* CdMnTe2 (P4/mmm): DFT (PBEsol) (remark: not the ground state) magnetic moment per atom 1.17 μ_B/atom